According to HSE06, an In atom (bonded to 5 O at 2.10 to 2.25 Å; 0.7 Å into the amorphous In3GaZn2O8 from the interface) in a stack of amorphous Al2O3 on an amorphous In3GaZn2O8 substrate (remark: one small model of the interface) has an intrinsic-atomic-orbital (IAO) charge of In (ground state) of 1.23 e.

At the HSE06 level, an In atom (bonded to 3 O at 2.11 to 2.31 Å and 1 Al at 2.87 Å; 2.0 Å from the defect's centre; 0.9 Å into the amorphous InGaZnO4 from the interface) at an O vacancy (charge 0; 0.4 Å into the amorphous Al2O3 from the interface) in a stack of amorphous Al2O3 on an amorphous InGaZnO4 substrate (remark: one small model of the interface; includes a wider rearrangement of the stack) shows an intrinsic-atomic-orbital (IAO) charge of In (ground state) of 0.78 e.

According to HSE06, an In atom (bonded to 5 O at 2.12 to 2.27 Å; 5.0 Å into the amorphous In2O3 from the interface) in a stack of amorphous HfO2 on an amorphous In2O3 substrate (remark: one small model of the interface) has an intrinsic-atomic-orbital (IAO) charge of In (ground state) of 1.23 e.

According to HSE06, an In atom (bonded to 5 O at 2.04 to 2.23 Å; 2.4 Å from the defect's centre; 2.5 Å into the amorphous In3GaZn2O8 from the interface) at an O vacancy (charge +2; 1.6 Å into the amorphous In3GaZn2O8 from the interface) in a stack of amorphous HfO2 on an amorphous In3GaZn2O8 substrate (remark: one small model of the interface; includes a wider rearrangement of the stack) has an intrinsic-atomic-orbital (IAO) charge of In (ground state) of 1.14 e.

At the HSE06 level, an In atom (bonded to 5 O at 2.04 to 2.50 Å; 4.6 Å into the amorphous InGaZn4O7 from the interface) in a stack of amorphous Al2O3 on amorphous InGaZn4O7 (remark: one small model of the interface) shows an intrinsic-atomic-orbital (IAO) charge of In (ground state) of 1.14 e.